First-principles data

Compound	Symmetry	Functional	Result
tetragonal MnPd2Au9	P4/mmm	r2SCAN meta-GGA	EFG tensor eigenvalue Vzz for Mn -0.56 ×10²¹ V/m²; Mn quadrupolar asymmetry parameter ηQ 0.00; absolute value of the nuclear quadrupole coupling constant of manganese 4.43 MHz; highest pure quadrupole resonance frequency of manganese 1.33 MHz; EFG tensor eigenvalue Vzz for Pd 0.23 ×10²¹ V/m²; Pd quadrupolar asymmetry parameter ηQ 0.00
tetragonal MgTi2NiPt2Zn2	P-4m2	r2SCAN meta-GGA	EFG tensor eigenvalue Vzz for Mg 0.31 ×10²¹ V/m²; Mg quadrupolar asymmetry parameter ηQ 0.01; absolute value of the nuclear quadrupole coupling constant of magnesium 1.47 MHz; highest pure quadrupole resonance frequency of magnesium 0.441 MHz; EFG tensor eigenvalue Vzz for Ti -0.60 ×10²¹ V/m²; Ti quadrupolar asymmetry parameter ηQ 0.03